DFT results

Ti2IrS6 in #12 by r2SCAN+rVV10 => Ir NQCC (absolute value) 320 MHz, maximum iridium nuclear quadrupole resonance (NQR) frequency 160 MHz
Nb3Mo2Au in P4/mmm by r2SCAN meta-GGA => Au NQCC (absolute value) 192 MHz, maximum gold nuclear quadrupole resonance (NQR) frequency 95.9 MHz
LaOsSi3 in #107 by r2SCAN meta-GGA => Os NQCC (absolute value) 130 MHz, maximum osmium nuclear quadrupole resonance (NQR) frequency 65.1 MHz
SrHg2 in #191 by r2SCAN meta-GGA => Hg NQCC (absolute value) 345 MHz, maximum mercury nuclear quadrupole resonance (NQR) frequency 173 MHz
caesium hexachloroosmate in #139 by r2SCAN+rVV10 => Os NQCC (absolute value) 802 MHz, maximum osmium nuclear quadrupole resonance (NQR) frequency 402 MHz
CrIr4CuGa2 in #123 by r2SCAN meta-GGA => Ir NQCC (absolute value) 103 MHz, maximum iridium nuclear quadrupole resonance (NQR) frequency 56.1 MHz
RbAuTe in #194 by r2SCAN+rVV10 => Au NQCC (absolute value) 531 MHz, maximum gold nuclear quadrupole resonance (NQR) frequency 265 MHz
ZrIrZn11 in #12 by r2SCAN meta-GGA => Ir NQCC (absolute value) 76.9 MHz, maximum iridium nuclear quadrupole resonance (NQR) frequency 44.4 MHz
Rb2HgZn2Br6 in P-1 by r2SCAN+rVV10 => Hg NQCC (absolute value) 66.5 MHz, maximum mercury nuclear quadrupole resonance (NQR) frequency 35.3 MHz
TcOs in #187 by r2SCAN meta-GGA => Os NQCC (absolute value) 105 MHz, maximum osmium nuclear quadrupole resonance (NQR) frequency 52.3 MHz
MgHgSnS4 in Imma by r2SCAN meta-GGA => Hg NQCC (absolute value) 189 MHz, maximum mercury nuclear quadrupole resonance (NQR) frequency 98.0 MHz
KAu(N3)4 in #15 by r2SCAN meta-GGA => Au NQCC (absolute value) 245 MHz, maximum gold nuclear quadrupole resonance (NQR) frequency 123 MHz
CuHg2F8 in #12 by r2SCAN meta-GGA => Hg NQCC (absolute value) 74.0 MHz, maximum mercury nuclear quadrupole resonance (NQR) frequency 40.7 MHz
SrAu2Zn4 in P42/mnm by r2SCAN meta-GGA => Au NQCC (absolute value) 416 MHz, maximum gold nuclear quadrupole resonance (NQR) frequency 208 MHz
Ba4Ir in #141 by r2SCAN meta-GGA => Ir NQCC (absolute value) 411 MHz, maximum iridium nuclear quadrupole resonance (NQR) frequency 205 MHz
AcAgHg in #187 by r2SCAN meta-GGA => Hg NQCC (absolute value) 361 MHz, maximum mercury nuclear quadrupole resonance (NQR) frequency 181 MHz